Simulation summary

Ni2ZrAl (space group Fm-3m) was studied in r2SCAN meta-GGA, where its ħω_p equals 4.5 eV, its rms Fermi velocity √⟨v_F²⟩ equals 0.38 ×10⁶ m/s, its density of states at the Fermi level for both spins equals 0.76 per eV per atom, its electron–phonon coupling constant λ equals 1.04, its electron-phonon coupling parameter for transport equals 1.07 and its median phonon energy weighted by α_tr²F(ω)/ω equals 8.1 meV.
CoDyC<sub>2</sub> (space group Amm2) was studied in r2SCAN meta-GGA, where its ħω_p equals 2.2 eV, its rms Fermi velocity √⟨v_F²⟩ equals 0.26 ×10⁶ m/s, its electron–phonon coupling-weighted log-average phonon energy ħω_log equals 31 meV, its Allen–Dynes root-mean-square phonon frequency ω<sub>2</sub> equals 46 meV, its λ⟨ω²⟩ equals 520 meV² and its energy below which phonons contribute 50% of the EPC constant λ equals 30 meV.
Within r2SCAN meta-GGA, PdMgCa (space group Pnma) is found to have a ħω_p of 4.6 eV, an rms Fermi velocity √⟨v_F²⟩ of 0.67 ×10⁶ m/s, an electron–phonon coupling-weighted log-average phonon energy ħω_log of 14 meV, an Allen–Dynes root-mean-square phonon frequency ω<sub>2</sub> of 19 meV, a λ⟨ω²⟩ of 64 meV² and an energy below which phonons contribute 50% of the EPC constant λ of 15 meV.
Within r2SCAN meta-GGA, Cu<sub>3</sub>BiSe<sub>4</sub> (space group I-42m) is found to have a ħω_p of 2.6 eV, an rms Fermi velocity √⟨v_F²⟩ of 0.34 ×10⁶ m/s, a density of states at the Fermi level for both spins of 0.54 per eV per atom, an electron–phonon coupling constant λ of 0.40, an electron-phonon coupling parameter for transport of 0.40 and a median phonon energy weighted by α_tr²F(ω)/ω of 7.8 meV.
Within r2SCAN meta-GGA, L12 Ir<sub>3</sub>V is found to have a ħω_p of 5.6 eV, an rms Fermi velocity √⟨v_F²⟩ of 0.63 ×10⁶ m/s, an electron–phonon coupling-weighted log-average phonon energy ħω_log of 19 meV, an Allen–Dynes root-mean-square phonon frequency ω<sub>2</sub> of 20 meV, a λ⟨ω²⟩ of 120 meV² and an energy below which phonons contribute 50% of the EPC constant λ of 20 meV.
Within r2SCAN meta-GGA, Ge<sub>5</sub>Te<sub>6</sub> (space group R-3m) is found to have a ħω_p of 3.1 eV, an rms Fermi velocity √⟨v_F²⟩ of 0.41 ×10⁶ m/s, a density of states at the Fermi level for both spins of 0.62 per eV per atom, an electron–phonon coupling constant λ of 0.89, an electron-phonon coupling parameter for transport of 0.89 and a median phonon energy weighted by α_tr²F(ω)/ω of 8.7 meV.
ZrCu2Zn3 (space group P6/mmm) was studied in r2SCAN meta-GGA, where its ħω_p,a equals 4.0 eV and its c-axis plasma frequency equals 5.5 eV.
Within DFT (PBEsol), Au<sub>2</sub>V (space group Immm) is found to have a spin-resolved plasma frequency ω<sub>p</sub> (each spin) of 1.7 eV, a density of states at the Fermi level per spin of 0.43 per eV per atom, a λ<sub>ep</sub> in each spin channel of 0.18 and a transport electron-phonon coupling constant for each spin channel of 0.21.
CuDyGe (space group P6<sub>3</sub>mc) was studied in r2SCAN meta-GGA, where its ħω_p,a equals 2.5 eV and its c-axis plasma frequency equals 1.4 eV.
Within r2SCAN meta-GGA, PbLa<sub>3</sub>C (space group Pm-3m) is found to have a ħω_p of 2.9 eV, an rms Fermi velocity √⟨v_F²⟩ of 0.44 ×10⁶ m/s, an electron–phonon coupling-weighted log-average phonon energy ħω_log of 12 meV, an Allen–Dynes root-mean-square phonon frequency ω<sub>2</sub> of 19 meV, a λ⟨ω²⟩ of 270 meV² and an energy below which phonons contribute 50% of the EPC constant λ of 9.6 meV.
fluorite-type Al<sub>2</sub>Au was studied in PBEsol + SOC, where its ħω_p equals 7.0 eV, its rms Fermi velocity √⟨v_F²⟩ equals 1.05 ×10⁶ m/s, its electron–phonon coupling-weighted log-average phonon energy ħω_log equals 19 meV, its Allen–Dynes root-mean-square phonon frequency ω<sub>2</sub> equals 27 meV, its λ⟨ω²⟩ equals 230 meV² and its energy below which phonons contribute 50% of the EPC constant λ equals 29 meV.
Within r2SCAN meta-GGA, Ag2Au3 (space group I4/mmm) is found to have a ħω_p of 8.5 eV, an rms Fermi velocity √⟨v_F²⟩ of 1.36 ×10⁶ m/s, a density of states at the Fermi level for both spins of 0.26 per eV per atom, an electron–phonon coupling constant λ of 0.20, an electron-phonon coupling parameter for transport of 0.19 and a median phonon energy weighted by α_tr²F(ω)/ω of 9.3 meV.
Within PBEsol + SOC, ordered Hf<sub>0.25</sub>Ti<sub>0.75</sub>N (space group Pm-3m) is found to have a ħω_p of 7.7 eV, an rms Fermi velocity √⟨v_F²⟩ of 0.74 ×10⁶ m/s, an electron–phonon coupling-weighted log-average phonon energy ħω_log of 30 meV, an Allen–Dynes root-mean-square phonon frequency ω<sub>2</sub> of 38 meV, a λ⟨ω²⟩ of 1100 meV² and an energy below which phonons contribute 50% of the EPC constant λ of 27 meV.
Within DFT (PBEsol), Co5Ni (space group Amm2) is found to have an ω<sub>p</sub> for majority-spin electrons of 4.9 eV, a majority-spin DOS at E<sub>F</sub> of 0.16 per eV per atom, an EPC constant λ (majority spin) of 0.065, a spin-resolved λ<sub>tr</sub> for the majority channel of 0.064, a Drude plasma energy ħω_p in the minority-spin channel of 3.2 eV and a density of states at the Fermi energy in the minority spin channel of 0.78 per eV per atom.
Within r2SCAN meta-GGA, Al<sub>3</sub>Ni<sub>2</sub>Lu (space group P6/mmm) is found to have a ħω_p of 4.3 eV, an rms Fermi velocity √⟨v_F²⟩ of 0.54 ×10⁶ m/s, an electron–phonon coupling-weighted log-average phonon energy ħω_log of 19 meV, an Allen–Dynes root-mean-square phonon frequency ω<sub>2</sub> of 25 meV, a λ⟨ω²⟩ of 150 meV² and an energy below which phonons contribute 50% of the EPC constant λ of 20 meV.
Within r2SCAN meta-GGA, AlTi<sub>3</sub>C<sub>2</sub> MAX phase is found to have a ħω_p of 3.3 eV, an rms Fermi velocity √⟨v_F²⟩ of 0.42 ×10⁶ m/s, an electron–phonon coupling-weighted log-average phonon energy ħω_log of 37 meV, an Allen–Dynes root-mean-square phonon frequency ω<sub>2</sub> of 46 meV, a λ⟨ω²⟩ of 410 meV² and an energy below which phonons contribute 50% of the EPC constant λ of 35 meV.
Hf<sub>2</sub>N (space group P-3m1) was studied in r2SCAN meta-GGA, where its ħω_p,a equals 4.1 eV and its c-axis plasma frequency equals 4.5 eV.
Pt<sub>2</sub>Fe (space group I4/mmm) was studied in DFT (PBEsol), where its ω<sub>p</sub> for majority-spin electrons equals 5.3 eV, its majority-spin DOS at E<sub>F</sub> equals 0.22 per eV per atom, its EPC constant λ (majority spin) equals 0.14, its spin-resolved λ<sub>tr</sub> for the majority channel equals 0.13, its Drude plasma energy ħω_p in the minority-spin channel equals 4.4 eV and its density of states at the Fermi energy in the minority spin channel equals 0.44 per eV per atom.
Within r2SCAN meta-GGA, SnPtPr (space group Pnma) is found to have a ħω_p,a of 2.8 eV, a plasma frequency along the b axis of 4.3 eV and a c-axis plasma frequency of 3.0 eV.
C14 Laves phase Cd<sub>2</sub>Ca was studied in r2SCAN meta-GGA, where its ħω_p,a equals 4.3 eV and its c-axis plasma frequency equals 4.1 eV.
ordered ZrTa<sub>0.5</sub>Nb<sub>0.5</sub>Ge (space group Immm) was studied in r2SCAN meta-GGA, where its ħω_p equals 4.3 eV, its rms Fermi velocity √⟨v_F²⟩ equals 0.56 ×10⁶ m/s, its density of states at the Fermi level for both spins equals 0.43 per eV per atom, its electron–phonon coupling constant λ equals 0.30, its electron-phonon coupling parameter for transport equals 0.31 and its median phonon energy weighted by α_tr²F(ω)/ω equals 19 meV.
Pd5AlSi (space group P4/mmm) was studied in r2SCAN meta-GGA, where its ħω_p equals 5.2 eV, its rms Fermi velocity √⟨v_F²⟩ equals 0.78 ×10⁶ m/s, its density of states at the Fermi level for both spins equals 0.25 per eV per atom, its electron–phonon coupling constant λ equals 0.27, its electron-phonon coupling parameter for transport equals 0.29 and its median phonon energy weighted by α_tr²F(ω)/ω equals 9.5 meV.
Within r2SCAN meta-GGA, Cu<sub>7</sub>Si (space group Fm-3m) is found to have a ħω_p of 6.1 eV, an rms Fermi velocity √⟨v_F²⟩ of 0.88 ×10⁶ m/s, a density of states at the Fermi level for both spins of 0.21 per eV per atom, an electron–phonon coupling constant λ of 0.20, an electron-phonon coupling parameter for transport of 0.22 and a median phonon energy weighted by α_tr²F(ω)/ω of 20 meV.
NiAs-type NiBi (space group P63/mmc) was studied in PBEsol + SOC, where its ħω_p equals 5.7 eV, its rms Fermi velocity √⟨v_F²⟩ equals 0.57 ×10⁶ m/s, its density of states at the Fermi level for both spins equals 0.71 per eV per atom, its electron–phonon coupling constant λ equals 0.36, its electron-phonon coupling parameter for transport equals 0.36 and its median phonon energy weighted by α_tr²F(ω)/ω equals 12 meV.